Mo5Nb6Rh in C2/m, no. 12 by DFT (PBEsol) => near-Fermi-level density of states (DOS, window half-width ≈ 0.4 eV) 0.599 states/eV per atom
AsBaO6V in P312, no. 149, (11-20) facet, 10.0 Å thick film by HISS (remark: doubtful: it includes the strain energy of another functional's geometry) => γ_surf 0.11 J/m²
CGeSi in P1, no. 1, neutral Si antisite on the Ge site (SiGe) (site 4 of 4), simulation box of 48 atoms by DFT (PBEsol) => near-Fermi-level density of states (DOS, window half-width ≈ 0.4 eV) 0.155 states/eV per atom
Ag3Br2Cl6Cu in Cm, no. 8 by rev-vdW-DF2 (remark: doubtful: the cells may be in different spin or electronic states, so their differences needn't come from the stated change) => Ag2BrCl3–Cu2BrCl3 mixing energy (Pm endmembers as reference) -1.113 meV/atom
Ti2V4W3 in P-3m1, no. 164, (0001) facet, 8.0 Å thick film by MACE-MPA-0 (machine-learned potential) => γ_surf 3.30 J/m²
Ga3NiSr in I4mm, no. 107, neutral B at an interstitial site (B(i)), simulation box of 25 atoms by DFT (r2SCAN) => displacement d_max of the most displaced host atom 0.467 Å
Al5Ti2Zr in C2/m, no. 12, neutral Al monovacancy (VAl) (next to 6 Al, 4 Ti and 2 Zr), 32-atom cell, chemical potentials of the pure elements by hybrid DFT (HSE06) (remark: doubtful: it includes the strain energy of another functional's geometry) => E_form 2.88 eV
NbTe5 in Cmcm, no. 63, Hf substitutional on Nb (HfNb), 1 of 6 replaced by MACE-MPA-0 (machine-learned potential) (remark: doubtful: it includes the strain energy of another functional's geometry) => substitution energy -1.12 eV